wurtzite gallium(III) nitride, interstitial platinum atom, charge state +2 / r²SCAN / Bader charge of N (one atom 1.8 Å from the defect's centre): -1.05 e / Bader charge of N (mean over 2 atoms 2.2 Å from the defect's centre): -1.50 e / Bader charge of Ga (mean over 2 atoms 2.3 Å from the defect's centre): 1.48 e / Bader charge of Ga (one atom 2.6 Å from the defect's centre): 1.63 e / Bader charge of Ga (one atom 2.7 Å from the defect's centre): 1.61 e / Bader charge of Ga (mean over 2 atoms 2.9 Å from the defect's centre): 1.62 e